AuBe5-type UNi5, under biaxial strain of +3% in the (111) plane | DFT-r2SCAN | calculated energy band gap 0.00 eV
intermetallic PtZn (Pmmn, #59) | PBEsol+SOC | calculated energy band gap 0.00 eV
scandium gallium aluminum oxide ScGaAl2O6 (P-3m1, #164), uniaxial [0001] strain of -1.5% | GLLB-SC | calculated energy band gap 5.88 eV
TiV3Cr8 (P-4m2) | DFT (LDA) | calculated energy band gap 0.00 eV
intermetallic AgCu2In4 (R-3m, #166) | r2SCAN+SOC | calculated energy band gap 0.00 eV
yttrium tantalum oxide Y3TaO7 (Cmcm, #63), shear strain of +4.5% between the [001] and [100] directions | GW (G₀W₀@r2SCAN) | calculated energy band gap 5.43 eV
intermetallic Cu2In3Au2 (C2/m, #12) | optPBE-vdW | calculated energy band gap 0.00 eV
CO2 (Cmce, #64) | DD-r2SCANH | calculated energy band gap 11.82 eV
palladium tin selenide PdSnSe4 (C2/m, #12), initial space group C2/m | PBE0 | calculated energy band gap 0.89 eV
indium iodide InI3, atomically thin sheet | DFT-HSE06 | calculated energy band gap 2.86 eV
palladium platinum silicide PdPt3Si4 (P-1, #2), uniaxial [100] strain of -4.5% | DFT-HSE06 | calculated energy band gap 0.00 eV
indium scandium nitride InSc3N4 (R3m, #160), (0001) in-plane biaxial strain of +3.6%, no out-of-plane cell relaxation | DFT-HSE06 | calculated energy band gap 2.54 eV
barium hafnium selenide Ba4Hf3Se10 (I4/mmm, #139) | GW (G₀W₀@r2SCAN) | calculated energy band gap 0.96 eV
intermetallic Y2MnCo3 (R-3m, #166) | PBEsol+DMFT | calculated energy band gap 0.00 eV
lanthanum copper oxide La4CuO7 (C2/m, #12) | PBEsol+DMFT | calculated energy band gap 0.00 eV
La4Zn4InGa3 (Pm) | HISS | calculated energy band gap 0.00 eV
CdSnSTe (R3m, #160) | DFT-PBEsol | calculated energy band gap 0.00 eV
Ga2B3N5 (Cm, #8) | DFT-PBEsol | calculated energy band gap 2.85 eV
lithium ruthenium oxide LiRuO3 (R-3c, #167) | PBEsol+DMFT | calculated energy band gap 0.00 eV
intermetallic Mn3Pt4Ni (Cmmm, #65), uniaxial [100] strain of +3.6% | PBEsol+DMFT | calculated energy band gap 0.00 eV
Fe2Co3Pt4 (C2/m) | PBEsol+DMFT | calculated energy band gap 0.00 eV
cadmium iodide CdI3 (C2, #5) | DFT-HSE06 | calculated energy band gap 2.80 eV
C16H22N2O4S (P1, #1), at 2 GPa | HLE17 | calculated energy band gap 1.64 eV
FeSeO4 (Cmcm, #63) | r2SCAN+rVV10 (remark: not the ground state) | calculated energy band gap 0.00 eV